Calculated properties

- rhombohedral FeRu2LaO6 (space group R3): OFR2 density of electronic states g(E) within roughly 0.2 eV on either side of the Fermi level 0.967 states/eV per atom, spin polarization near the Fermi level 0.39 %, largest atomic spin magnetic moment 3.723 Bohr magnetons
- trigonal Co2Fe3 (space group P-3m1): r²SCAN density of electronic states g(E) within roughly 0.2 eV on either side of the Fermi level 0.295 states/eV per atom, spin polarization near the Fermi level -34.40 %, largest atomic spin magnetic moment 2.993 Bohr magnetons
- monoclinic C4S6 (space group P2_1/c): TASK directionally averaged hole effective mass (harmonic mean) 2.644 m_0
- trigonal WNb2Si3C6 (space group P3m1), under uniaxial strain of -2% in the [1-100] direction: HSE06 density of electronic states g(E) within roughly 0.4 eV on either side of the Fermi level 0.202 states/eV per atom
- rhombohedral Mo2CrC2 (space group R-3m), in the unit cell of VMo2C2: PBEsol computed bandgap energy 0.00 eV
- SnSe2 (space group C2/c): r²SCAN0 computed bandgap energy 1.71 eV [measured: SnSe2 (phase not stated): band gap = 1.0 eV (single crystal, indirect)]
- monoclinic Ge6SnSi3C6 (space group Pm), +2% isotropic strain within the (001) plane: r²SCAN0 computed bandgap energy 1.49 eV
- cubic MgCoMn2 (space group F-43m): r²SCAN (remark: not the ground state) enthalpy of formation 0.17 eV per atom
- monoclinic NbYPb2O6 (space group C2/m): r²SCAN absorption edge at α = 10 μm⁻¹ 3.585 eV, reflectance R at λ = 589 nm 20.04 %, n at 589 nm 2.621, absorption index k at 589 nm 0.000, n at 193 nm 2.126, absorption index k at 193 nm 1.676
- hexagonal Mo3WSe8 (space group P-6m2): r²SCAN CBM effective mass 0.56 m_0
- trigonal ytterbium oxysulfide (space group P-3m1), under 3 GPa: PBEsol volume per atom 14.7 A^3/atom
- rhombohedral Ga2Sr3O6 (space group R-3c): r²SCAN CBM effective mass 0.47 m_0
- orthorhombic AgPt2La2 (space group Cmmm): PBEsol density of electronic states g(E) within roughly 0.2 eV on either side of the Fermi level 0.660 states/eV per atom
- tetragonal In3Co2Mn (space group P4/mmm): LDA volume per atom 14.5 A^3/atom
- hexagonal PdPt2La3Mg3 (space group P-62m), +0.5% isotropic strain within the (0001) plane: r²SCAN density of electronic states g(E) within roughly 0.2 eV on either side of the Fermi level 0.721 states/eV per atom, energy difference ΔE with respect to the unstrained lattice 0.320 meV per atom, average of the two in-plane principal stresses (tension taken as positive) 0.369 GPa
- tetragonal Co4LaCaAs4 (space group P4/mmm): r²SCAN cell parameter a 4.031 Å, c 10.32 Å, crystal density 7.075 g/cc, average nearest-neighbor distance 2.491 Å
- rhombohedral NbTi2CrN4 (space group R3m), in the unit cell of CrV2NbN4: PBEsol+DMFT computed bandgap energy 0.00 eV
- orthorhombic NiCoFe2B4 (space group Amm2), -1% isotropic strain within the (010) plane: r²SCAN magnetization M 0.24 μB per atom
- tetragonal Al5Co4Ir (space group P4/mmm): PET-OMat-S (machine-learned potential) minimum optical phonon frequency ω_min at the Γ point (imaginary modes negative) 83.71 cm-1
- tetragonal GaIn3Mg4 (space group P4/mmm): PBEsol density of electronic states g(E) within roughly 0.2 eV on either side of the Fermi level 0.357 states/eV per atom
- cubic V15Ti (space group Pm-3m): HSE06 density of electronic states g(E) within roughly 0.4 eV on either side of the Fermi level 1.274 states/eV per atom
- cubic RuNb3 (space group Pm-3n): LDA enthalpy of formation -0.19 eV per atom
- tetragonal Mn3BeTe4 (space group P-4m2), in the unit cell of BeZn3Te4: EV93 magnetization M 1.86 μB per atom
- rhombohedral HfNiLa2O6 (space group R-3): PBEsol+DMFT (remark: not the ground state) largest persistent d-electron local moment in the paramagnet 1.868 Bohr magnetons, maximum equal-time d-shell moment 1.908 Bohr magnetons